DFT (PBEsol) predicts that ZrPbO3 (space group No. 99) (remark: without LO-TO splitting) has a highest Γ-point phonon frequency of 554 cm⁻¹.
HSE06@PBE gives KYSn2O6 (space group Amm2) (at 5 GPa) a calculated smallest valence-to-conduction band gap at the same k-point of 4.401 eV.
DFT (PBEsol) gives ordered HgSe0.75Te0.25 (space group No. 156) (in the Cd4Se3Te lattice) a K_0 of 54 GPa.
DFT (PBEsol) gives Zr5SiN8 (space group No. 216) a minimum optical phonon frequency ω_min at the Γ point (imaginary modes negative) of 50.16 cm⁻¹ and a birefringence Δn (n_e − n_o) of 0.000.